Calculated properties

Hf-Cr-Co compound HfCrCo4 (F-43m, #216) / DFT (r2SCAN) / logarithmic volume derivative of the magnetic moment 0.89 / hydrostatic bulk modulus 173 GPa
Nd-Bi compound Nd2Bi (I4/mmm, #139) / r²SCAN+rVV10 (remark: 4f moments left out) / logarithmic volume derivative of the magnetic moment 1.67 / hydrostatic bulk modulus 57.9 GPa
V-Co-Pt compound V4CoPt5 (Pmmm, #47) / DFT (r2SCAN) / logarithmic volume derivative of the magnetic moment 3.12 / hydrostatic bulk modulus 219 GPa
Zr-Co-Cu-Al compound Zr2Co3CuAl2 (P3m1, #156) / DFT (r2SCAN) / logarithmic volume derivative of the magnetic moment 2.05 / hydrostatic bulk modulus 134 GPa
Fe5Ga2Al (I4/mmm) / DFT (r2SCAN) / logarithmic volume derivative of the magnetic moment 0.76 / hydrostatic bulk modulus 132 GPa
Ca2Ni4IrSb3 (P-4m2) / DFT (r2SCAN) / logarithmic volume derivative of the magnetic moment 6.44 / hydrostatic bulk modulus 101 GPa
NiP2O6 (C2/c) / r²SCAN+U / logarithmic volume derivative of the magnetic moment -0.02 / hydrostatic bulk modulus 74.7 GPa
Co3RhAs4 (Pm) / DFT (r2SCAN) / logarithmic volume derivative of the magnetic moment 2.39 / hydrostatic bulk modulus 160 GPa
iron gallium germanide (FeGaGe) (Fddd, #70) / DFT (r2SCAN) / logarithmic volume derivative of the magnetic moment 2.54 / hydrostatic bulk modulus 103 GPa
Y-Mn-Ir compound Y2MnIr3 (R-3m, #166) / DFT (r2SCAN) / logarithmic volume derivative of the magnetic moment 0.83 / hydrostatic bulk modulus 170 GPa
Co-Ni-Pt compound CoNiPt2 (P4/mmm, #123) / DFT (r2SCAN) / logarithmic volume derivative of the magnetic moment 0.36 / hydrostatic bulk modulus 226 GPa
Gd3MgO (Pm-3m) / DFT (r2SCAN) / logarithmic volume derivative of the magnetic moment 0.13 / hydrostatic bulk modulus 66.4 GPa
yttrium manganese silicide (YMnSi) (P4/nmm, #129) / DFT (r2SCAN) / logarithmic volume derivative of the magnetic moment 0.62 / hydrostatic bulk modulus 85.4 GPa
manganese nickel silicide (MnNi9Si2) (P4/mmm, #123) / DFT (r2SCAN) / logarithmic volume derivative of the magnetic moment 0.97 / hydrostatic bulk modulus 217 GPa
Mn-Co compound Mn5Co2 (R-3m, #166) / DFT (r2SCAN) / logarithmic volume derivative of the magnetic moment 0.68 / hydrostatic bulk modulus 115 GPa
Rh-Pt-Zn compound Rh4Pt5Zn (P4/mmm, #123) / DFT (r2SCAN) / logarithmic volume derivative of the magnetic moment 5.87 / hydrostatic bulk modulus 248 GPa
Ta-Nb-Co compound Ta3Nb4Co6 (R-3m, #166) / DFT (r2SCAN) / logarithmic volume derivative of the magnetic moment 7.35 / hydrostatic bulk modulus 176 GPa
Ca-Y-Co compound CaYCo (Cmcm, #63) / DFT (r2SCAN) / logarithmic volume derivative of the magnetic moment 0.55 / hydrostatic bulk modulus 30.5 GPa
V4GaAsN2 (P-6m2, #187) / DFT (r2SCAN) / logarithmic volume derivative of the magnetic moment 6.13 / hydrostatic bulk modulus 151 GPa
titanium indium antimonide (Ti12In3Sb) (Pmmm, #47) / DFT (r2SCAN) / logarithmic volume derivative of the magnetic moment 2.99 / hydrostatic bulk modulus 107 GPa
Mo-Fe-Cu compound MoFe4Cu (F-43m, #216) / DFT (r2SCAN) / logarithmic volume derivative of the magnetic moment 1.54 / hydrostatic bulk modulus 170 GPa
iron cobalt aluminum silicide (Fe2Co4AlSi) (R-3m, #166) / DFT (r2SCAN) / logarithmic volume derivative of the magnetic moment 0.30 / hydrostatic bulk modulus 219 GPa
niobium cobalt silicide (Nb3Co6Si2) (Im-3m, #229) / DFT (r2SCAN) / logarithmic volume derivative of the magnetic moment 6.96 / hydrostatic bulk modulus 211 GPa
Ba2LaCu2VO8 (P4/mmm, #123) / DFT (r2SCAN) / logarithmic volume derivative of the magnetic moment 0.60 / hydrostatic bulk modulus 131 GPa
W2Mn5SiB2 (P4/mbm, #127) / DFT (r2SCAN) / logarithmic volume derivative of the magnetic moment 4.51 / hydrostatic bulk modulus 268 GPa
CdMn7O12 (Im-3) / r²SCAN+U / logarithmic volume derivative of the magnetic moment 0.35 / hydrostatic bulk modulus 203 GPa
vanadium gallium silicide (V6GaSi) (Amm2, #38) / DFT (r2SCAN) / logarithmic volume derivative of the magnetic moment 8.44 / hydrostatic bulk modulus 173 GPa
titanium tin vanadium sulfide (TiSn2V2S6) (C2/m, #12) / DFT (r2SCAN) / logarithmic volume derivative of the magnetic moment 0.48 / hydrostatic bulk modulus 55.3 GPa
yttrium cobalt antimonide (Y12Co5Sb) (Immm, #71) / DFT (r2SCAN) / logarithmic volume derivative of the magnetic moment 2.27 / hydrostatic bulk modulus 56.5 GPa
Y-Ru-Zn compound Y8RuZn2 (C2/m, #12) / DFT (r2SCAN) / logarithmic volume derivative of the magnetic moment 1.27 / hydrostatic bulk modulus 54.7 GPa
Ti3MnPd4 (P4/mmm) / DFT (r2SCAN) / logarithmic volume derivative of the magnetic moment 1.70 / hydrostatic bulk modulus 131 GPa
Nb-Fe-Al compound NbFe9Al2 (P4/mmm, #123) / DFT (r2SCAN) / logarithmic volume derivative of the magnetic moment 0.89 / hydrostatic bulk modulus 165 GPa